Calculated properties

We ran PBEsol on the (112̄0) surface of WC-type tantalum monoarsenide (10.1 Å film) and found that its surface formation energy is 2.28 J m-2.